Calculated properties

Q: What does r2SCAN+rVV10 give for the (100) surface of Rh5Bi8 in C2/m?
A: The work function φ is 4.05 eV.

Task: estimate the r²SCAN result for a (10$\bar{1}$0)-oriented Zr$_{5}$Si$_{3}$C surface in P6$_{3}$/mcm.
Answer: work function φ 4.36 eV

Task: estimate the r²SCAN result for a (010)-oriented Zr$_{3}$FeSb$_{3}$ surface in Cmc2$_{1}$.
Answer: work function φ 4.43 eV

Q: What does r²SCAN give for a (120)-oriented Ni$_{4}$GeSi surface in Pmn2$_{1}$ (spin polarization neglected)?
A: The work function φ is 4.95 eV.